First-principles data

* L12 NiPt₃ (space group Pm3̄m): DFT-PBEsol spin polarization around the Fermi energy -27.11 %, Hill-averaged shear modulus GH 97.65 GPa, polycrystalline Young's modulus (Hill) 261.6 GPa, largest local spin magnetic moment μ_spin 0.643 μ_B
* Co-Pd compound Co₂Pd (space group Immm), (001) facet, film 7.9 angstroms in thickness: PET-OMat-S (machine-learned potential) E_surf 2.51 J/m^2
* SrF2 (space group Pnma), (001) surface, 11.1 Å film: PBE0@PBE calculated Eg (direct) 8.851 eV
* GeSiO3 (space group R-3), sheet, 1 layer: DFT (LDA) calculated band gap 4.22 eV
* bismuth(III) telluride (Bi₂Te₃) (space group R3̄m), nanosheet, 3 layers thick: PBE+D3(BJ) average nearest-neighbor distance 3.099 Å, geometric thickness (center to center of the outermost atoms) 27.81 Å, mean interlayer d-spacing 10.14 Å
* gallium aluminum oxide (Ga₃AlO₆) (space group Cm), neutral gallium vacancy (V_{Ga}) (site 2 of 3), calculated in a cell of 40 atoms: DFT-r2SCAN total magnetic moment per cell 3 μ_B, largest local spin magnetic moment μ_spin 0.733 μ_B
* aluminium tantalate (AlTaO₄) (space group C2/m): DFT-PBEsol smallest interatomic separation 1.814 Å
* Mo-W-Al compound Mo₂WAl (space group Imm2): PET-MAD-S 1.6 (machine-learned potential) bulk elastic modulus 203 GPa
* Zr3SnGeC3 (space group R3m): DFT-PBE (remark: doubtful: the cell and its end members may not have kept one structure) alloy formation enthalpy from the P4̄3m parent compounds Sn₄GeC₃ and Zr₄GeC₃ 6.280 meV/atom
* GeSiO₄ (space group P2₁/c), (001) facet, film 9.3 angstroms in thickness: PBEsol+D3(BJ) (remark: doubtful: it includes the strain energy of another functional's geometry) E_surf 2.16 J/m^2
* Y₄C₄I₃Br, nanosheet: DFT-PBEsol (remark: doubtful) E_vac − EF 4.47 eV
* nickel disilicide (NiSi₂) (space group Fm3̄m), (111) facet, film 12.4 angstroms in thickness: DFT-PBE near-Fermi-level density of states (DOS, window half-width ≈ 0.2 eV) 0.304 states/eV per atom
* titanium tantalum niobium carbide (TiTaNbC₃) (space group P3m1): DFT (LDA) bulk elastic modulus 322 GPa
* Sn2Ge4Se3Te3 (space group Cm): DFT-PBEsol cell length a 7.129 Å, lattice constant b 12.50 Å, unit cell dimension c 7.328 Å, ρ_calc 6.167 g/cc, average nearest-neighbor distance 2.734 Å, β angle of the conventional unit cell 108.9 °
* Sb4SeSTe4 (space group Pm): PBE+D3(BJ) cell length a 7.221 Å, lattice constant b 4.170 Å, unit cell dimension c 10.14 Å, ρ_calc 6.222 g/cc, average nearest-neighbor distance 2.848 Å, β angle of the conventional unit cell 104.3 °
* Al₃P₂As (space group Imm2), zinc atom occupying an aluminum lattice site (Zn_{Al}) (next to 2 As and 2 P), 1 out of 15: DFT-PBEsol substitutional energy 1.42 eV
* Ga₂Al₂SbAs₃ (space group R3m): DFT-PBE average volume per atom 25.3 Å3/atom
* Ta₂Te₃S, nanosheet: DFT-PBEsol near-Fermi-level density of states (DOS, window half-width ≈ 0.4 eV) 0.661 states/eV per atom
* Li-Rh-Ga compound Li₂RhGa (space group F4̄3m), (110) facet, film 8.4 angstroms in thickness: DFT-PBE (remark: doubtful: it includes the strain energy of another functional's geometry) E_surf 1.06 J/m^2
* Zr2Sn2SeS7, sheet: RPBE (remark: doubtful) CBM depth below vacuum 6.10 eV
* tungsten rhenium oxide (WReO₆) (space group Cmmm), neutral oxygen vacancy (V_{O}) (site 6 of 6), calculated in a cell of 24 atoms: revTPSS near-Fermi-level density of states (DOS, window half-width ≈ 0.4 eV) 0.263 states/eV per atom
* indium gallium nitride (InGaN₂) (space group P4̄m2): DFT-PBEsol ρ_calc 6.627 g/cc, average nearest-neighbor distance 2.014 Å, In–neighbour distance averaged over the 4 closest atoms 2.140 Å, Ga–neighbour distance averaged over the 4 closest atoms 1.972 Å
* hafnium zirconium titanium nitride (HfZrTi₆N₈) (space group Amm2): DFT-r2SCAN Hf–neighbour distance averaged over the 6 closest atoms 2.169 Å
* TiCuAl4 (space group I-4m2), neutral N interstitial, 24-atom cell: DFT-PBE maximum host-atom displacement Δr_max 0.254 Å